First-principles data

1. Hf2Ni3CuAl2 (space group P3m1, trigonal): SevenNet-0 (machine-learned potential) elastic constant C44 33.02 GPa, Poisson's ratio (Hill average) 0.389, longitudinal speed of sound in a polycrystal 4.692 km/s, transverse speed of sound in a polycrystal 2.002 km/s, elastic Debye temperature 274.9 K